infinite-layer SrCuO2 (No. 123), Ca substitutional on Sr, substituted fraction x = 1/8
functional: r2SCAN
substitutional energy: -0.2 eV

Sn2Ge3C (No. 156), B substitutional on C, substituted fraction x = 1/4
functional: LAK
remark: doubtful: it includes the strain energy of another functional's geometry
substitutional energy: -1.2 eV

Pd2AuIn (No. 123), Ni substitutional on Au, substituted fraction x = 1/8
functional: LDA
remark: doubtful: it includes the strain energy of another functional's geometry
substitutional energy: 0.7 eV

Sn3PtS5Se3 (No. 6), Te substitutional on S (site 1 of 5), substituted fraction x = 1/10
functional: r2SCAN+D3(BJ)-ATM
substitutional energy: 0.9 eV

K2CaMgAs2 (No. 115), Se substitutional on As, substituted fraction x = 1/8
functional: LDA
remark: doubtful: it includes the strain energy of another functional's geometry
substitutional energy: -0.4 eV

ordered In0.625Al0.375As0.25Sb0.75 (No. 6), Se substitutional on Sb (site 1 of 6), substituted fraction x = 1/12
functional: r2SCAN+D3(BJ)
remark: doubtful: it includes the strain energy of another functional's geometry
substitutional energy: -0.2 eV

Ti2PdAl8 (P4/mmm), Hf substituting for Ti, 1 in 8
functional: optB86b-vdW
remark: doubtful: it includes the strain energy of another functional's geometry
substitutional energy: 0.0 eV

Mg2Pt3Al (Cmmm), Cd substituting for Mg (site 3 of 3), 1 in 12
functional: HSE06
substitutional energy: 0.9 eV

ordered PbS0.25Se0.25Te0.5 (No. 166), P substitutional on Se, substituted fraction x = 1/4
functional: HSE06
substitutional energy: 2.1 eV

Hf3Cu2Al7 (No. 12), Pd substitutional on Cu, substituted fraction x = 1/6
functional: r2SCAN
substitutional energy: -1.6 eV

MgZn6S7 (No. 160), N substitutional on S (site 7 of 7), substituted fraction x = 1/21
functional: PBEsol
substitutional energy: 2.8 eV

ordered RbSbS0.5Se1.5 (No. 1), P substitutional on Se (site 1 of 3), substituted fraction x = 1/12
functional: PBEsol
substitutional energy: 2.0 eV

KNa2LaCl6 (No. 146), Li substitutional on Na (site 1 of 2), substituted fraction x = 1/6
functional: PET-OMat-S (machine-learned potential)
substitutional energy: 0.1 eV

MgCo3O6 (No. 12), Rh substitutional on Co (site 1 of 2), substituted fraction x = 1/9
functional: BEEF-vdW
remark: doubtful: it includes the strain energy of another functional's geometry
substitutional energy: 1.1 eV

Hf2Cr3Al (R-3m), Ge substituting for Al, 1 in 4
functional: SOGGA
substitutional energy: -0.9 eV

YSc4AlN6 (No. 8), C substitutional on N (next to 1 Al, 3 Sc and 2 Y), substituted fraction x = 1/12
functional: r2SCAN
substitutional energy: 4.3 eV

In3Ga3As4Sb2 (No. 25), Si substitutional on Sb (next to 4 In), substituted fraction x = 1/4
functional: SevenNet-0 (machine-learned potential)
substitutional energy: 0.7 eV

K2WO3S (P-1), P substituting for S, 1 in 4
functional: r2SCAN+D3(BJ)
substitutional energy: 3.1 eV

Ni2AuSn4 (R-3m), Ag substituting for Ni, 1 in 8
functional: WC
remark: doubtful: it includes the strain energy of another functional's geometry
substitutional energy: 0.9 eV

MgAu2Ga (No. 194), In substitutional on Ga, substituted fraction x = 1/8
functional: vdW-DF2
remark: doubtful: it includes the strain energy of another functional's geometry
substitutional energy: 0.2 eV

TiWCr2N2 (P4mm), S substituting for N (next to 1 Cr, 1 Ti and 4 W), 1 in 8
functional: PBEsol
substitutional energy: 3.9 eV

L12 NbRu3 (No. 221), Cr substitutional on Nb, substituted fraction x = 1/8
functional: r2SCAN-L
remark: doubtful: it includes the strain energy of another functional's geometry
substitutional energy: 1.2 eV

Au4In7Bi (No. 215), Zn substitutional on In (site 1 of 3), substituted fraction x = 1/14
functional: r2SCAN
substitutional energy: 0.4 eV

A15 V3Co, Rh substitutional on Co, substituted fraction x = 1/8
functional: AM05
remark: doubtful: it includes the strain energy of another functional's geometry
substitutional energy: -0.4 eV

rock salt titanium(IV) carbide, Ce substitutional on Ti, substituted fraction x = 1/16
functional: LDA
remark: doubtful: it includes the strain energy of another functional's geometry
substitutional energy: 4.7 eV

Ba3ZrTa2O9 (P4/mmm), S substituting for O (site 2 of 4), 1 in 18
functional: r2SCAN
substitutional energy: 3.8 eV

Tl3TiOF5 (P1), Nb substituting for Ti, 1 in 4
functional: SevenNet-0 (machine-learned potential)
substitutional energy: 1.7 eV

AuCu2Zn (No. 139), In substitutional on Au, substituted fraction x = 1/8
functional: PBEsol
remark: doubtful
substitutional energy: 0.6 eV

ordered W0.2Mo0.8Ge2 (No. 69), As substitutional on Ge (next to 5 Ge, 2 Mo and 3 W), substituted fraction x = 1/30
functional: MACE-MPA-0 (machine-learned potential)
substitutional energy: 0.4 eV

WO3 (Pm-3m), Ag substituting for W, 1 in 8
functional: MS1
substitutional energy: 12.5 eV

geikielite (magnesium titanium trioxide) (No. 148), Si substitutional on Mg, substituted fraction x = 1/8
functional: SevenNet-0+D3(BJ) (machine-learned potential)
substitutional energy: 2.5 eV

delafossite AgInO2 (R-3m), V substituting for In, 1 in 7
functional: HSE06
remark: doubtful: it includes the strain energy of another functional's geometry
substitutional energy: -2.6 eV